We ran r2SCAN on Zr$_2$Nb$_3$MoB$_{12}$ [P6/mmm] and found that its shear modulus is 206 GPa and its Young's modulus is 497 GPa.
We ran r2SCAN on MgNb$_2$O$_4$ [Pnnm] and found that its bulk modulus is 178 GPa.
When DyHfN$_2$I [P3m1] is calculated with r²SCAN with independent particles and G0W0's gap, the Abbe number is 20.7, the spread of the onset of absorption between polarisations is 0.08 eV, the electronic permittivity by independent particles is 5.94, the limiting solar efficiency of a film 500 nm thick is 0.9 % and the absorption coefficient at 589 nm is 0.00 per μm.
When the (010) surface of Tl2NiMnO6 [P21/c] is calculated with r2SCAN, the surface energy is 1.20 J/m².
When the (-111) surface plane of ordered Zr$_{0.75}$Ti$_{0.25}$O$_2$ [P1] is calculated with r2SCAN, the surface energy is 1.18 J/m².
We ran r²SCAN+U on langasite-type Ba$_3$Fe$_3$NbSi$_2$O$_{14}$ (remark: the magnetic order is undecided) and found that its net magnetic moment is 0.22 μB per atom.
We ran PBEsol+DMFT at 600 K with no U on the anions on Mn$_3$Ta$_6$O$_{11}$ [P-3m1] (double counting: following, bands: pbesol, kelvin: 600, wavelength: 633) and found that its gap of the paramagnet in DMFT's optics is 0.6 eV, its reflectance at 633 nm by DMFT is 31 %, its absorption coefficient at 633 nm by DMFT is 6.7 per μm, its photon energy at which an insulator's absorption reaches 5 per μm by DMFT is 1.8 eV and its solar absorptance of an insulator's 200 nm film by DMFT is 60 %.
We ran Boltzmann equation in r²SCAN+rVV10 on Sn$_3$SeS$_2$ [Pnma] (temperature: 300) and found that its mean lattice thermal conductivity at 300 K by the Boltzmann equation in r2SCAN is 1.65 W/(m K), its lattice thermal conductivity in its worst direction at 300 K by the Boltzmann equation in r2SCAN is 1.11 W/(m K), its ratio of the best direction's lattice thermal conductivity to the worst's at 300 K by the Boltzmann equation in r2SCAN is 2.27, its mean width of the phonons, as a share of their frequency, at 300 K by the Boltzmann equation in r2SCAN is 2.12 % and its share of the lattice thermal conductivity that is tunnelling between modes at 300 K by the Boltzmann equation in r2SCAN is 10.88 %.
We ran r2SCAN on ScAlGe [Cmcm] and found that its net magnetic moment is 0.00 μB per atom.
When MgBeSi$_2$N$_4$ [Pmn2$_1$] is calculated with r2SCAN, the net magnetic moment is 0.00 μB per atom.
When Ca$_2$VO$_4$ [P2$_1$/c] is calculated with r²SCAN+U (remark: the magnetic order is undecided), the largest atomic moment is 0.69 μB, the magnetisation is 0.13 T and the lead of parallel spins over the best other order is 0.0 meV per magnetic atom.
We ran r2SCAN on Zr3TiN4 [I4/mmm] and found that its formation energy is -1.89 eV per atom.